| Formula | System | Method | Remark | Result |
|---|---|---|---|---|
| amorphous In-Ga oxide (In:Ga = 1:5) | Ga atom (bonded to 5 O; 3.66 Å from the defect) at an O vacancy (charge 0; the missing O was bonded to 3 Ga; nearest metals Ga at 1.5 Å, Ga at 1.5 Å, Ga at 3.4 Å, Ga at 3.7 Å and Ga at 3.7 Å) | r2SCAN | such values missed their lab check; a learned potential made the glass; includes a lasting rearrangement of the glass; the sign means little, as η is near 1 | ⁷¹Ga quadrupole coupling constant (C_Q) 19.7 MHz; electric-field-gradient (EFG) asymmetry η 0.96 |
| amorphous In-Ga-Zn-O (In:Ga:Zn = 1:4:1) | Ga atom (bonded to 4 O; 3.82 Å from the defect) at an O vacancy (charge 0; the missing O was bonded to 3 Ga; nearest metals Ga at 1.2 Å, Ga at 1.7 Å, Ga at 3.0 Å, Zn at 3.1 Å and Ga at 3.5 Å) | LAK on r²SCAN geometries | such values missed their lab check; a learned potential made the glass | ⁷¹Ga quadrupole coupling constant (C_Q) 20.6 MHz |